DFT results

crystal; space group; case; theory; remark; result
(100) tetragonal RuZn3 surface; #139; 3.7 Å thick film; HSE06; doubtful: it includes the strain energy of another functional's geometry; surface formation energy 1.45 J/m²
orthorhombic K2Na3LiNi2O4; #21; -; PBEsol; -; magnetic moment per atom 0.17 Bohr magnetons per atom